non-crystalline In-Zn oxide of metal composition In:Zn = 5:1, In atom (bonded to 5 O; 3.42 Å from the defect) at an O vacancy (charge +2; the missing O was bonded to 3 In and 1 Zn; nearest metals In at 2.2 Å, In at 2.3 Å, Zn at 2.7 Å, In at 2.7 Å and In at 3.4 Å)
functional: HSE06 on r2SCAN geometries
remark: such values missed their lab check, which had only other elements; a learned potential made the glass
¹¹⁵In C_Q: 329 MHz

the aqueous cleavage of the Si-N bond of Si(NH2)3-NH2 (a cluster model of silicon nitride) by F⁻, 2 further explicit waters, etchant at 1 mol/L, associative path
functional: r2SCAN-D4/SMD//B3LYP-D4
remark: this method missed its lab check; ωB97M-V's Si-N barriers are far below those from measured etch rates
largest free energy barrier at 25 °C measured from the reactants or any preceding minimum: 61.7 kJ/mol
log10 of the Eyring rate constant per bond (s⁻¹) at 25 °C and 1 M etchant: 2.0

hydroxylated α-Al2O3(0001) (15.3 bridging OH/nm²), Cl atom (in Cl2OV; bonded to V; accepting an H bond from O; Cl-V 2.24 Å) of the adsorbed product of the step O-H* + VOCl3 → O-VOCl2* + HCl, θ = 0.73 nm⁻²
functional: r2SCAN on r2SCAN+rVV10 geometries
remark: the product may have lower forms
ground-state q_Bader(Cl): -0.56 e
q_Bader(Cl) with the core hole (hole charge included): 0.08 e
number of electrons gained by the adsorbate on core-hole formation from Bader analysis, which overestimates the charge transfer: 0.26

one Na atom on free-standing pristine graphene, at 4% biaxial tension
functional: RPBE on r2SCAN+rVV10 geometries
remark: the same calculation in r2SCAN+rVV10 missed its lab check
binding strength at the deepest site, measured from the isolated atom (positive if bound): 0.83 eV
energy at the penetration transition state, referenced to the free atom: 11.32 eV

bond scission in adsorbed SiBr2N(CH3)2 yielding SiBrN(CH3)2* + Br* on the Si/Ti-terminated (131) plane of the C54 polymorph of TiSi2 (Miller indices for a < b < c)
functional: optB88-vdW//rev-vdW-DF2
remark: the same calculation in rev-vdW-DF2 missed its lab check; a bond is so stretched that an adsorbate may be little more than its pieces; the path may not begin at the reactant's pose
transition-state energy relative to the adsorbed reactant: 0.00 eV

a shorted capacitor of polar (Pca21) Hf0.5Zr0.5O2 (001) between Ta-ended TaN(111) electrodes, 8 cation planes thick, ordered alloy, rock-salt TaN strained to fit the film, abrupt single-domain model, polarization counted from cubic fluorite, with 1/2 O removed and 1/2 N added for each outermost cation at its top interface, polarized toward the top interface, at the interface that the polarization points away from
functional: r2SCAN+rVV10
remark: not checked against measurements; an electrode reconstructed
areal density of Hf(film)–Ta(electrode) contacts: 13.9 per nm²
shortest Hf(film)–Ta(electrode) distance: 2.93 Å
average length of interfacial contacts between Hf atoms of the film and Ta atoms of the electrode: 3.52 Å

SiO2(101) (α-cristobalite, 4.9 single silanols/nm²), loss peak (mostly the antisymmetric deformation of CH3 bonded to Si) in the infrared difference spectrum (after less before, reacting groups only, field normal to the surface, 20 cm-1 line width) of the step O-SiMe3* + BCl3 → O-BCl2* + SiMe3Cl (earlier: SiMe3(NMe2) binds at O-H and loses NMe2 as HNMe2), lateral cell size 1.6 nm²
functional: r2SCAN+rVV10
remark: such values missed their lab check in r2SCAN+rVV10; the product may have lower forms
band position (harmonic approximation): 1464 cm^-1

Mn_1 on monolayer MoTe2, adsorption only, no surface reaction
functional: HSE06+D3(BJ)//r2SCAN+rVV10
remark: the same calculation in r2SCAN+rVV10 missed its lab check; an atom lies within the surface
adatom adsorption energy vs. free atom, sign chosen so that positive means bound: 1.79 eV